Q: What does r2SCAN+U+rVV10 give for the (101) face of EuGdCuO4 [I4mm]?
A: The surface energy per unit area is 1.41 J/m^2.

Q: What does DFT (r2SCAN) give for the (010) surface of SrTi5O11 [P21/c]?
A: The surface energy per unit area is 1.09 J/m^2.

Task: estimate the DFT (r2SCAN) result for YPt2Al [P63/mmc].
Answer: K_0 137 GPa

Q: What does DFT (r2SCAN) give for phosphorus at an interstitial site in HfTaN2 [Pbcm]?
A: The change in total cell magnetisation on addition of one phosphorus atom is 0.00 Bohr magnetons.

Task: estimate the r2SCAN+D4 result for SbS [Pbcn].
Answer: magnetic moment 0.00 Bohr magnetons per atom

Q: What does r2SCAN+rVV10 give for the (105) face of Er5As4Se [Immm]?
A: The vacuum work function is 3.45 eV.

Task: estimate the DFT (r2SCAN) result for the (0001) face of MgGeTeO6 [P-31c].
Answer: VBM depth below vacuum 7.00 eV

Task: estimate the DFT (r2SCAN) result for Sc2Ni6Si [C2/m].
Answer: calculated density 6.91 g/cm³, decomposition energy (negative if stable) 17 meV/atom, cohesive energy of the solid 5.04 eV per atom and total density of states (TDOS) at E_F 0.62 per eV per atom

Task: estimate the r2SCAN+rVV10 result for RbAuSnSe3 [C2/m].
Answer: mean atomic volume 32.0 Å³/atom

Q: What does hybrid DFT (HSE06) give for zinc-blende magnesium sulphide?
A: The calculated minimum direct band gap is 4.52 eV, the calculated density is 2.06 g/cm³ and the decomposition energy (negative if stable) is 22 meV/atom.
In experiments on MgS (Fm-3m), the density is 2.68 g/cm³ (pycnometry).

Task: estimate the DFT (r2SCAN) result for the (111) face of YCuSi2 [Cmcm].
Answer: vacuum work function 3.82 eV

Task: estimate the r2SCAN, against HSE06's band edges result for an oxygen interstitial in Ca11Al14O32 [C2].
Answer: depth of the donor charge transition level from the CBM 4.30 eV, acceptor charge transition level referenced to the VBM 2.59 eV and depth of the deepest CTL from the closest band edge 2.30 eV